bixbyite indium sesquioxide, complex of a Ti dopant on an In site and a Mg dopant on an In site, charge +1, spin 1/2, on the In site with 6 O at a mean 2.18 Å and the In site with 6 O at a mean 2.19 Å, about C1 symmetry, nucleus: In with 6 O at 2.12 to 2.36 Å, 2.36 Å from the atom with the most spin by r²SCAN on HSE06 geometries (remark: a lower, rearranged state exists) → quadrupole coupling eQVzz/h of ¹¹⁵In 233 MHz, net spin on the atom (in its Voronoi cell) -0.003 electrons